Calculated properties

SevenNet-l3i5 (machine-learned potential) run on ordered Al0.125Ga0.875N (F-43m, cubic) finished: energy of mixing from AlN and GaN in the F-43m structure = -1.882 meV/atom